Q: What does DFT-PBEsol give for a 4-atom Mg cluster on hydroxylated monoclinic HfO2(-111), with 2.3 terminal OH and 2.3 bridging OH per nm² (most stable structure located, not reacted with the substrate) (remark: the same calculation in r2SCAN+rVV10 missed its lab check)?
A: The energy per atom to break the cluster up completely into isolated adatoms on the surface is 0.40 eV, the ΔE for detaching one adatom to infinite separation on the surface is 0.71 eV, the energy per metal atom referenced to the bulk phase of the metal is 0.66 eV, the average binding energy per atom of the supported cluster, free-atom reference (positive = bound) is 1.05 eV and the energy cost of dividing into two surface-bound clusters with 2 and 2 atoms is 0.73 eV.

Task: estimate the rev-vdW-DF2 result for a 4-atom Nb cluster on bare Ge(100), with buckled dimers (p(2×2)) (lowest form found, unreacted with the surface) (remark: the same calculation in r2SCAN+rVV10 missed its lab check; may include a change of the surface itself; an atom lies within the surface; the flat form isn't level).
Answer: energy per atom to break the cluster up completely into isolated adatoms on the surface 0.43 eV and ΔE for detaching one adatom to infinite separation on the surface 0.91 eV

Task: estimate the RPBE result for a 5-atom Fe cluster on TiN(111), with a full layer of F in the places of the next N (lowest form found, unreacted with the surface) (remark: the same calculation in r2SCAN+rVV10 missed its lab check; a larger cell may hold a lower, longer shape; rests on an intact structure that is metastable against reacting with the surface; an idealized termination).
Answer: energy per atom to break the cluster up completely into isolated adatoms on the surface 1.79 eV, ΔE for detaching one adatom to infinite separation on the surface 2.82 eV, energy per metal atom referenced to the bulk phase of the metal 2.14 eV, average binding energy per atom of the supported cluster, free-atom reference (positive = bound) 2.14 eV and energy cost of dividing into two surface-bound clusters with 3 and 2 atoms 3.64 eV

Q: What does DFT-PBEsol give for Re4 cluster on Ir(111) (most stable structure located, not reacted with the substrate) (remark: the same calculation in r2SCAN+rVV10 missed its lab check)?
A: The energy per atom to break the cluster up completely into isolated adatoms on the surface is 0.89 eV, the ΔE for detaching one adatom to infinite separation on the surface is 1.15 eV, the energy per metal atom referenced to the bulk phase of the metal is 1.59 eV, the average binding energy per atom of the supported cluster, free-atom reference (positive = bound) is 7.20 eV and the energy cost of dividing into two surface-bound clusters with 2 and 2 atoms is 2.10 eV.

Q: What does DFT-PBEsol give for an adsorbed Pd5 cluster on an α-cristobalite SiO2(101) slab with areal densities of 2.4 nm⁻² for OSi(CH3)3 and 2.4 nm⁻² for OH (most stable structure located, not reacted with the substrate) (remark: the same calculation in r2SCAN+rVV10 missed its lab check; may include a change of the surface itself; an atom lies within the surface; rests on an intact structure that is metastable against reacting with the surface; the program warned about an electronic state; a cluster reacted with the surface in this method; the flat form isn't level)?
A: The energy per atom to break the cluster up completely into isolated adatoms on the surface is 0.48 eV, the ΔE for detaching one adatom to infinite separation on the surface is 0.85 eV and the energy cost of dividing into two surface-bound clusters with 3 and 2 atoms is 1.63 eV.

Task: estimate the r2SCAN+rVV10 result for 3-atom Rh cluster on clean Si(100), p(2×2) asymmetric-dimer reconstruction (minimum-energy geometry found, adsorbate–surface reaction allowed) (remark: this method missed its lab check; an atom lies within the surface; the lowest form lies wholly beneath the top layer; it reacts with the surface, and a lower structure may well be missing).
Answer: energy per atom to break the cluster up completely into isolated adatoms on the surface 1.03 eV and energy per metal atom referenced to the bulk phase of the metal -0.56 eV

Q: What does DFT-PBEsol give for Fe_4 cluster supported on a WS2 monolayer (most stable structure located, not reacted with the substrate) (remark: the same calculation in r2SCAN+rVV10 missed its lab check)?
A: The energy per atom to break the cluster up completely into isolated adatoms on the surface is 0.86 eV, the energy per metal atom referenced to the bulk phase of the metal is 2.23 eV and the average binding energy per atom of the supported cluster, free-atom reference (positive = bound) is 3.43 eV.

Task: estimate the r2SCAN+rVV10 result for a 5-atom Zn cluster on Al(111) (lowest form found, unreacted with the surface) (remark: this method missed its lab check; a larger cell may hold a lower, longer shape).
Answer: energy per atom to break the cluster up completely into isolated adatoms on the surface 0.39 eV, ΔE for detaching one adatom to infinite separation on the surface 0.54 eV, energy per metal atom referenced to the bulk phase of the metal 0.34 eV, average binding energy per atom of the supported cluster, free-atom reference (positive = bound) 1.35 eV and energy cost of dividing into two surface-bound clusters with 3 and 2 atoms 0.74 eV

Q: What does RPBE give for Fe4 cluster on Mo(110) (most stable structure located, not reacted with the substrate) (remark: the same calculation in r2SCAN+rVV10 missed its lab check)?
A: The energy per atom to break the cluster up completely into isolated adatoms on the surface is 0.26 eV, the ΔE for detaching one adatom to infinite separation on the surface is 0.46 eV, the energy per metal atom referenced to the bulk phase of the metal is 0.24 eV, the average binding energy per atom of the supported cluster, free-atom reference (positive = bound) is 4.03 eV and the energy cost of dividing into two surface-bound clusters with 2 and 2 atoms is 0.55 eV.

Task: estimate the rev-vdW-DF2 result for a 2-atom Pd cluster on monolayer 1T-HfS2 (lowest form found, unreacted with the surface) (remark: the same calculation in r2SCAN+rVV10 missed its lab check; rests on an intact structure that is metastable against reacting with the surface).
Answer: energy per atom to break the cluster up completely into isolated adatoms on the surface -0.29 eV, ΔE for detaching one adatom to infinite separation on the surface -0.58 eV, energy per metal atom referenced to the bulk phase of the metal 0.91 eV and average binding energy per atom of the supported cluster, free-atom reference (positive = bound) 3.11 eV

Q: What does RPBE give for 3-atom Bi nanocluster on adsorbate-free beta-Mo2N(001) (most stable structure located, not reacted with the substrate) (remark: the same calculation in r2SCAN+rVV10 missed its lab check)?
A: The energy per atom to break the cluster up completely into isolated adatoms on the surface is -0.41 eV, the ΔE for detaching one adatom to infinite separation on the surface is 0.00 eV and the average binding energy per atom of the supported cluster, free-atom reference (positive = bound) is 2.98 eV.

Task: estimate the r2SCAN+rVV10 result for Rh_2/1T-PtSe2 (monolayer) (most stable structure located, not reacted with the substrate) (remark: this method missed its lab check; rests on an intact structure that is metastable against reacting with the surface).
Answer: energy per atom to break the cluster up completely into isolated adatoms on the surface 0.16 eV and ΔE for detaching one adatom to infinite separation on the surface 0.32 eV

Q: What does DFT-PBEsol give for a 5-atom In cluster on Rh(111) (lowest form found, unreacted with the surface) (remark: the same calculation in r2SCAN+rVV10 missed its lab check)?
A: The energy per atom to break the cluster up completely into isolated adatoms on the surface is 0.10 eV, the ΔE for detaching one adatom to infinite separation on the surface is 0.13 eV, the average binding energy per atom of the supported cluster, free-atom reference (positive = bound) is 3.80 eV and the energy cost of dividing into two surface-bound clusters with 3 and 2 atoms is 0.21 eV.

Task: estimate the DFT-PBEsol result for Ti_4/W2N(001), tetragonal β-Mo2N prototype, unterminated (most stable structure located, not reacted with the substrate) (remark: the same calculation in r2SCAN+rVV10 missed its lab check; the intact adatom is only metastable; rests on an intact structure that is metastable against reacting with the surface; the surface is metastable, as it has a lower form).
Answer: energy per atom to break the cluster up completely into isolated adatoms on the surface 0.50 eV and ΔE for detaching one adatom to infinite separation on the surface 1.17 eV

Q: What does rev-vdW-DF2 give for a 3-atom Zn cluster on 4H-SiC(0001), with one H on each top Si atom (lowest form found, unreacted with the surface) (remark: the same calculation in r2SCAN+rVV10 missed its lab check)?
A: The energy per atom to break the cluster up completely into isolated adatoms on the surface is 0.08 eV, the ΔE for detaching one adatom to infinite separation on the surface is 0.20 eV, the energy per metal atom referenced to the bulk phase of the metal is 0.93 eV and the average binding energy per atom of the supported cluster, free-atom reference (positive = bound) is 0.18 eV.

Task: estimate the r2SCAN+rVV10 result for Au_3 cluster on the clean InP(110) surface (most stable structure located, not reacted with the substrate) (remark: this method missed its lab check).
Answer: energy per atom to break the cluster up completely into isolated adatoms on the surface 0.53 eV, ΔE for detaching one adatom to infinite separation on the surface 0.51 eV, energy per metal atom referenced to the bulk phase of the metal 0.67 eV and average binding energy per atom of the supported cluster, free-atom reference (positive = bound) 3.15 eV